Computed values

Q: What does rev-vdW-DF2 give for the band of the symmetric C-H stretch of CH3 bonded to N (6 modes per cell) at the reacting site after the step B-O-H* + Hf(NMe2)4 → B-O-Hf(NMe2)3* + HNMe2 (earlier: BCl3 binds at O-H and loses Cl as HCl, then H2O replaces the grafted group's Cl with OH, releasing HCl (twice)) on α-cristobalite SiO2(101) with a single-silanol density of 4.9 nm⁻² (simulation cell of 1.6 nm²) (remark: the product may have lower forms)?
A: The average bond length for the stretching mode is 1.110 Å.

Q: What does GGA-PBEsol give for the band of the Si-H stretch of SiH2 bonded to two O (the lower in wavenumber of 2 such; one mode per cell) at the reacting site after the step O-H* + O-SiH2(NEt2)* → (O)2SiH2* + HNEt2 (earlier: SiH2(NEt2)2 binds at O-H and loses NEt2 as HNEt2) on amorphous InGaZnO4 surface with 6.9 OH groups per nm² (simulation cell of 1.2 nm²) (remark: one small patch, and a learned potential made the glass; the product may have lower forms)?
A: The average bond length for the stretching mode is 1.515 Å.

Q: What does rev-vdW-DF2 give for the band of the N-C stretch of CH3 bonded to N (mixed with the N-C stretch of CH2 bonded to C and N; C-C stretch of CH3 bonded to C; the higher in wavenumber of 2 such; one mode per cell) at the reacting site before the step N-Hf(NH2)(NEtMe)2* + NH3 → N-Hf(NH2)2(NEtMe)* + HNEtMe (earlier: Hf(NEtMe)4 binds at N-H and loses NEtMe as HNEtMe, then NH3 replaces the grafted group's NEtMe with NH2, releasing HNEtMe) on β-Si3N4(0001) with surface densities of 6.0 nm⁻² for NH2 and 6.0 nm⁻² for NH (simulation cell of 1.5 nm²)?
A: The average bond length for the stretching mode is 1.456 Å.